First-principles data

According to r2SCAN, Si_W substitutional defect at the coincidence-site interface of tetragonal-phase WSi₂(110) and Ti-terminated TiN(111) (one antisite atom per 0.71 nm², 4:9 coincidence of surface cells, 0.2° rotation, TiN strained by 1.2% and 0.4%) (remark: not checked against measurements; an idealized interface, with no sites tried inside the TiN; the conductor would break within itself first) has an E_seg,FS (antisite, bulk WSi₂ substitutional site to WSi₂ fracture surface, negative if bound) of -4.81 eV.